Within MACE-MPA-0 (machine-learned potential), neutral zinc on the yttrium site (Zn(Y)) in trigonal AgMg3Y3Zn2 in P31m (27-atom cell, from the pure elements) is found to have a formation energy of 1.43 eV.